Calculated properties

[mBJ] HgZnPI (space group Pmm2), biaxial ε_∥ = -2%, (001) plane (remark: doubtful): m_h* (harmonic average over directions) = 0.517 m_0
[r²SCAN] GeSi₂O₆ (space group C2), ε_biax = +1% in the (001) plane, all other strains zero (remark: doubtful): m_h* (harmonic average over directions) = 3.264 m_0
[GGA-PBEsol] Ba₂AlTaO₆ (space group P4/mmm) (remark: doubtful): m_h* (harmonic average over directions) = 1.477 m_0
[mBJ] Ca₂NiWO₆ (space group I4/m) (remark: doubtful): m_h* (harmonic average over directions) = 0.796 m_0
[GGA-PBEsol] Al₂PAs (space group P3m1), [1-100], [0001] shear strain component = +1.2%: m_h* (harmonic average over directions) = 0.329 m_0, E(ε) − E(0) = 0.323 meV/atom, shear stress τ = 0.397 GPa
[LAK] SnGe₃S₄ (space group Pm): m_h* (harmonic average over directions) = 0.496 m_0
[LDA] Cs₂SnPbCl₃Br₃ (space group Pm), at a pressure of 4.5 GPa (remark: doubtful: it relaxed to a cell whose proportions differ from the given one's by over 8%): m_h* (harmonic average over directions) = 0.261 m_0
[GGA-PBEsol] Pb₂WO₅ (space group Pnma) (remark: doubtful): m_h* (harmonic average over directions) = 2.372 m_0